Compound  Symmetry  Case  Method  Result
Al<sub>3</sub>Ga<sub>5</sub>F<sub>22</sub>  P1, No. 1  (001) facet  band alignment in G0W0 (on r2SCAN's bands)  G0W0 ionization potential 11.45 eV; depth of the G0W0 conduction band minimum below the vacuum level at the most stable surface 3.20 eV
TaZr<sub>2</sub>NaC<sub>2</sub>O<sub>2</sub>  R-3m, No. 166  (0001) facet  r2SCAN meta-GGA  E<sub>vac</sub> − E<sub>F</sub> 2.60 eV
Sr<sub>2</sub>BO<sub>8</sub>H<sub>4</sub>P  I-4, No. 82  -  r2SCAN meta-GGA  net magnetic moment μ 0.00 μB/atom
magnesium bismuthate  P-31m, No. 162  -  r2SCAN meta-GGA  average volume per atom 12.9 Å^3/atom
ZnAlAsS  R3m  -  HSE06 hybrid DFT  net magnetic moment μ 0.00 μB/atom
YTlSe<sub>2</sub>  R-3m, No. 166  (0001) facet  r2SCAN+rVV10  E<sub>vac</sub> − E<sub>VBM</sub> (semilocal DFT) 3.71 eV; electron affinity (semilocal DFT) 2.41 eV
SnAl<sub>2</sub>BeAs<sub>4</sub>  I-4, No. 82  -  r2SCAN+rVV10  net magnetic moment μ 0.00 μB/atom
Cu2Te3  C2/m  (110) surface  r2SCAN+rVV10  surface energy per unit area 0.41 J/m2
PdNa<sub>2</sub>Br<sub>2</sub>Cl<sub>2</sub>  Cmce, No. 64  -  r2SCAN+rVV10  B<sub>0</sub> 19 GPa
Gd8OsTa7O32  C2  -  HSE06 hybrid DFT  calculated band gap 2.65 eV
AsS<sub>3</sub>  R-3c, No. 167  -  r2SCAN+rVV10  average volume per atom 27.6 Å^3/atom
CaAl2O4  Cmcm  -  r2SCAN meta-GGA  net magnetic moment μ 0.00 μB/atom
SiPSe  Pnna  -  r2SCAN+rVV10  B<sub>0</sub> 29 GPa
ordered W₀.₅Mo₀.₅NiP₂  Pmmn, No. 59  slab: large  r2SCAN meta-GGA  C adsorption energy (r2SCAN) 2.00 eV; O adsorption energy (r2SCAN) -0.58 eV; E<sub>ads</sub>(C) − E<sub>ads</sub>(O) (r2SCAN) 2.58 eV
Sr8O7(O2)  Pmma  -  r2SCAN meta-GGA  B<sub>0</sub> 79 GPa
Hg<sub>2</sub>AsCl  Pmma, No. 51  -  G0W0 with spin-orbit coupling  calculated band gap 1.17 eV